Compound, System, Method, Remark, Result
"HfO2(-111) (monoclinic, fluorinated, F coverage 18.3 nm⁻²)", "C atom (bonded to 2 H, O and C; C-O 1.46 Å, C-C 1.50 Å) of intact adsorbed Si(OEt)4, surface coverage 0.76 nm⁻²", PBEsol ΔSCF on r2SCAN+rVV10 geometries, "not checked against measurements; the surface is metastable, as it has a lower form; a bond of the surface opens", "ΔEB(C 1s) relative to gas-phase tetraethyl orthosilicate (C bonded to 2 H, O and C) 0.81 eV"
β-Si3N4 (0001) facet functionalized with OH at 6.0/nm² and NH at 6.0/nm², "C atom (in C11H24N3Zr; bonded to 3 H and N; one of 6 alike) of reacted ZrCp(NMe2)3 (turned into C11H24N3Zr (with H from the slab, on O)), surface coverage 0.67 nm⁻²", HSE06 ΔSCF on r2SCAN+rVV10 geometries, "not checked against measurements; the surface is metastable, as it has a lower form; other products may be lower", C 1s binding energy shift with respect to C bound to 3 H and one N in gas-phase CpZr(NMe2)3 -0.16 eV
α-cristobalite SiO2 (101) with silanol number αOH = 4.9 nm⁻² (single silanols), "C atom (bonded to 2 H, C and Al; C-C 1.54 Å, C-Al 1.95 Å) of intact adsorbed AlEt2Cl, surface coverage 0.61 nm⁻²", HSE06 ΔSCF on r2SCAN+rVV10 geometries, not checked against measurements, "core-level C 1s binding-energy shift (relative to C bonded to 2 H, C and Al in gaseous AlEt2Cl) -1.14 eV"
clean (-111)-oriented monoclinic ZrO2 surface, "C atom (bonded to 4 F) of intact adsorbed CF4, surface coverage 0.75 nm⁻²", r2SCAN ΔSCF on r2SCAN+rVV10 geometries, "not checked against measurements; less sure, as electrons probably drifted into a level that the hole pulls down", EB(C 1s) − EB(C 1s of C bonded to 4 F in gas-phase CF4) -0.46 eV; final-state term of ΔBE(C 1s) vs. gas-phase CF4 (reference C bonded to 4 F) -1.38 eV